First-principles data

According to r2SCAN+rVV10, CsTlAsH in P3m1 has a magnitude of the H quadrupole coupling constant of 0.091 MHz and a highest nuclear quadrupole resonance frequency of hydrogen of 0.068 MHz.
At the r²SCAN level, Ca2ZnMoO6 in P21/c shows a magnitude of the Zn quadrupole coupling constant of 3.88 MHz, a highest nuclear quadrupole resonance frequency of zinc of 1.15 MHz, an EFG V_zz (Mo) of -1.14 ×10²¹ V/m², an asymmetry parameter of the electric field gradient at Mo of 0.09, a magnitude of the Mo quadrupole coupling constant of 0.608 MHz and a highest nuclear quadrupole resonance frequency of molybdenum of 0.182 MHz.
According to r2SCAN+rVV10, hexagonal Cs₄KNaSb₂ in P-6m2, hexagonal has a magnitude of the Na quadrupole coupling constant of 3.69 MHz and a highest nuclear quadrupole resonance frequency of sodium of 1.85 MHz.
According to r2SCAN+U, monoclinic NiMoO₄·H₂O in C2/c, monoclinic has a magnitude of the Mo quadrupole coupling constant of 1.66 MHz, a highest nuclear quadrupole resonance frequency of molybdenum of 0.440 MHz, an EFG V_zz (H) of 3.26 ×10²¹ V/m², an asymmetry parameter of the electric field gradient at H of 0.09, a magnitude of the H quadrupole coupling constant of 0.225 MHz and a highest nuclear quadrupole resonance frequency of hydrogen of 0.174 MHz.
According to r²SCAN, monoclinic LaPdScSe₃ in P2₁/m, monoclinic has a magnitude of the Sc quadrupole coupling constant of 4.79 MHz and a highest nuclear quadrupole resonance frequency of scandium of 0.925 MHz.
At the r²SCAN level, monoclinic SrZn₁₁Ga in C2/m, monoclinic shows a magnitude of the Ga quadrupole coupling constant of 9.56 MHz and a highest nuclear quadrupole resonance frequency of gallium of 5.09 MHz.
According to r2SCAN+rVV10, tetragonal Cs₄VS₄ in P4₂/nmc, tetragonal has a magnitude of the V quadrupole coupling constant of 8.11 MHz, a highest nuclear quadrupole resonance frequency of vanadium of 1.74 MHz, an EFG V_zz (S) of 2.22 ×10²¹ V/m², an asymmetry parameter of the electric field gradient at S of 0.78, a magnitude of the S quadrupole coupling constant of 3.72 MHz and a highest nuclear quadrupole resonance frequency of sulfur of 2.04 MHz.
At the r²SCAN level, monoclinic LaGa₂Al in C2/m, monoclinic shows a magnitude of the Al quadrupole coupling constant of 3.05 MHz and a highest nuclear quadrupole resonance frequency of aluminum of 0.915 MHz.
According to r2SCAN+rVV10, C10H18MnN2O8 in P21/c has a magnitude of the Mn quadrupole coupling constant of 17.9 MHz and a highest nuclear quadrupole resonance frequency of manganese of 5.21 MHz.
According to r²SCAN, orthorhombic RbLiO in Pnma, orthorhombic has a magnitude of the Li quadrupole coupling constant of 0.531 MHz, a highest nuclear quadrupole resonance frequency of lithium of 0.277 MHz, an EFG V_zz (O) of 3.24 ×10²¹ V/m², an asymmetry parameter of the electric field gradient at O of 0.05, a magnitude of the O quadrupole coupling constant of 2.01 MHz and a highest nuclear quadrupole resonance frequency of oxygen of 0.602 MHz.
At the r²SCAN level, tetragonal SrMgRh₂Ge₂ in P4mm, tetragonal shows a magnitude of the Mg quadrupole coupling constant of 2.14 MHz, a highest nuclear quadrupole resonance frequency of magnesium of 0.643 MHz, an EFG V_zz (Rh) of -2.12 ×10²¹ V/m² and an asymmetry parameter of the electric field gradient at Rh of 0.50.
According to r²SCAN, tetragonal Ca₂Au₄ZnGa₃ in P-4m2, tetragonal has a magnitude of the Zn quadrupole coupling constant of 0.508 MHz and a highest nuclear quadrupole resonance frequency of zinc of 0.152 MHz.
According to r2SCAN+rVV10, triclinic C₁₂H₂₀CuN₁₂Na₂O₁₈ in P-1, triclinic has a magnitude of the Cu quadrupole coupling constant of 23.8 MHz and a highest nuclear quadrupole resonance frequency of copper of 13.6 MHz.
At the r²SCAN level, trigonal CaYCu₂Ge₂ in P-3m1, trigonal shows a magnitude of the Ge quadrupole coupling constant of 6.86 MHz and a highest nuclear quadrupole resonance frequency of germanium of 1.14 MHz.
At the r²SCAN level, hexagonal ruthenium trioxide in P6₃22, hexagonal shows a magnitude of the O quadrupole coupling constant of 2.66 MHz and a highest nuclear quadrupole resonance frequency of oxygen of 0.797 MHz.
At the r²SCAN level, tetragonal TiTaNi₄ in P4/mmm, tetragonal shows a magnitude of the Ta quadrupole coupling constant of 441 MHz and a highest nuclear quadrupole resonance frequency of tantalum of 94.5 MHz.
At the r2SCAN+rVV10 level, orthorhombic Ba₂SrS₃ in Immm, orthorhombic shows a magnitude of the Sr quadrupole coupling constant of 16.2 MHz and a highest nuclear quadrupole resonance frequency of strontium of 2.58 MHz.
According to r²SCAN, trigonal SrTe₂O₆ in P312, trigonal has a magnitude of the O quadrupole coupling constant of 6.46 MHz and a highest nuclear quadrupole resonance frequency of oxygen of 1.82 MHz.
According to r²SCAN, tetragonal PZT 50/50 in P4mm, tetragonal has a magnitude of the Ti quadrupole coupling constant of 15.7 MHz and a highest nuclear quadrupole resonance frequency of titanium of 3.36 MHz.
At the r²SCAN level, monoclinic Sc₆Ge₂SbS₃ in C2/m, monoclinic shows a magnitude of the Sb quadrupole coupling constant of 25.7 MHz and a highest nuclear quadrupole resonance frequency of antimony of 7.16 MHz.
At the r2SCAN+U level, monoclinic SrCu₂F₆ in C2/m, monoclinic shows a magnitude of the Cu quadrupole coupling constant of 131 MHz and a highest nuclear quadrupole resonance frequency of copper of 65.6 MHz.
According to r²SCAN, monoclinic Na₃Sr₂TcO₆ in C2/m, monoclinic has a magnitude of the Tc quadrupole coupling constant of 28.9 MHz and a highest nuclear quadrupole resonance frequency of technetium of 4.81 MHz.
At the r2SCAN+rVV10 level, orthorhombic NaAs₄O₆Br in Pnma, orthorhombic shows a magnitude of the Br quadrupole coupling constant of 36.4 MHz and a highest nuclear quadrupole resonance frequency of bromine of 18.2 MHz.
At the r2SCAN+rVV10 level, monoclinic RbKAgSb in P2₁/m, monoclinic shows a magnitude of the K quadrupole coupling constant of 1.15 MHz, a highest nuclear quadrupole resonance frequency of potassium of 0.621 MHz, an EFG V_zz (Ag) of -18.9 ×10²¹ V/m², an asymmetry parameter of the electric field gradient at Ag of 0.14, an EFG V_zz (Sb) of -9.26 ×10²¹ V/m² and an asymmetry parameter of the electric field gradient at Sb of 0.73.
According to r²SCAN, CsCaRhF6 in Imma has a magnitude of the Ca quadrupole coupling constant of 2.27 MHz, a highest nuclear quadrupole resonance frequency of calcium of 0.442 MHz, an EFG V_zz (Rh) of 7.13 ×10²¹ V/m² and an asymmetry parameter of the electric field gradient at Rh of 0.15.
At the r2SCAN+rVV10 level, rhombohedral Bi₂MgSe₄ in R-3m, rhombohedral shows a magnitude of the Bi quadrupole coupling constant of 13.2 MHz and a highest nuclear quadrupole resonance frequency of bismuth of 2.19 MHz.
According to r²SCAN, hexagonal Sc₂MoFe₃ in P6₃/mmc, hexagonal has a magnitude of the Mo quadrupole coupling constant of 4.91 MHz, a highest nuclear quadrupole resonance frequency of molybdenum of 1.47 MHz, an EFG V_zz (Fe) of -4.16 ×10²¹ V/m² and an asymmetry parameter of the electric field gradient at Fe of 0.17.
According to r²SCAN, Sr2ScTeO6 in R-3 has a magnitude of the O quadrupole coupling constant of 4.89 MHz and a highest nuclear quadrupole resonance frequency of oxygen of 1.46 MHz.
At the r2SCAN+rVV10 level, monoclinic Rb₂KLaCl₆ in P2₁/c, monoclinic shows a magnitude of the K quadrupole coupling constant of 0.881 MHz, a highest nuclear quadrupole resonance frequency of potassium of 0.475 MHz, an EFG V_zz (La) of -1.46 ×10²¹ V/m², an asymmetry parameter of the electric field gradient at La of 0.51, a magnitude of the La quadrupole coupling constant of 7.27 MHz and a highest nuclear quadrupole resonance frequency of lanthanum of 1.52 MHz.
At the r2SCAN+rVV10 level, AgSn2TeS3 in R-3m shows a magnitude of the S quadrupole coupling constant of 10.4 MHz and a highest nuclear quadrupole resonance frequency of sulfur of 5.69 MHz.
According to r2SCAN+U, orthorhombic Na₂GaCrF₈ in Cmmm, orthorhombic has a magnitude of the Ga quadrupole coupling constant of 42.0 MHz, a highest nuclear quadrupole resonance frequency of gallium of 22.4 MHz, an EFG V_zz (Cr) of -8.05 ×10²¹ V/m², an asymmetry parameter of the electric field gradient at Cr of 0.33, a magnitude of the Cr quadrupole coupling constant of 29.2 MHz and a highest nuclear quadrupole resonance frequency of chromium of 14.9 MHz.
At the r²SCAN level, rhombohedral MgHfN₂ in R-3m, rhombohedral shows a magnitude of the Hf quadrupole coupling constant of 424 MHz, a highest nuclear quadrupole resonance frequency of hafnium of 90.9 MHz, an EFG V_zz (N) of 0.10 ×10²¹ V/m², an asymmetry parameter of the electric field gradient at N of 0.00, a magnitude of the N quadrupole coupling constant of 0.049 MHz and a highest nuclear quadrupole resonance frequency of nitrogen of 0.037 MHz.